When the (1 1 0) surface of HNSr (space group I4mm, No. 107) (10.6 Å film) is calculated with WC (remark: doubtful: it includes the strain energy of another functional's geometry), the surface energy is 0.24 J m⁻².
We ran MS0 on the (1 1 0) surface of Ba2MgSr (space group P4/mmm, No. 123) (12.2 Å film) (remark: doubtful: it includes the strain energy of another functional's geometry) and found that its surface energy is 0.35 J m⁻².
When the (010) surface of Y2Au (space group Pnma) (14.7 Å film) is calculated with hybrid DFT (HSE06) (remark: doubtful: it includes the strain energy of another functional's geometry), the surface energy is 1.19 J m⁻².
When the (1 0 0) surface of Pt2Sn (space group I4/mmm, No. 139) (7.8 Å film) is calculated with hybrid DFT (HSE06) (remark: doubtful: it includes the strain energy of another functional's geometry), the surface energy is 1.39 J m⁻².